First-principles data

TiSe₂ (titanium diselenide), sheet, biaxial strain ε∥ = +1% / r2SCAN meta-GGA (remark: doubtful) / work function 5.42 eV
YCl, sheet, -1.2% biaxial strain in its plane / rSCAN / work function 4.66 eV
ordered Hf₀.₅Ti₀.₅SeTe, sheet / GGA-PBEsol (remark: doubtful) / work function 5.04 eV
TaS₂ (tantalum disulfide), sheet, lattice parameters set to TaSe₂ values / GGA-PBE / work function 5.23 eV